Calculated properties

PBE+D3(BJ) run on Ga4Te2SeS (space group No. 156), neutral S_{Se} center, 32-atom host supercell finished: calculated width of the largest electronic gap close to EF = 0.210 eV, calculated HOMO-LUMO gap = 0.210 eV